DFT results

## cyclo[CCHCHCHCH] ligand loss from Rh(cyclo[CCHCHCHCH])(CO)2* to give Rh(CO)2* and cyclo[CCHCHCHCH]* on Al/Rh-terminated RhAl(110)
harmonic transition-state theory on rev-vdW-DF2 results
remark: this method missed its lab check on barriers; an adsorbate's ring lies on the surface, and has nearly left its metal; the barrier may be too low, as DFT didn't follow the whole path
log10 of the forward rate constant in s⁻¹ (200 °C): 0.6
log10 of the forward rate constant in s⁻¹ (300 °C): 2.9
log10 of the forward rate constant in s⁻¹ (400 °C): 4.6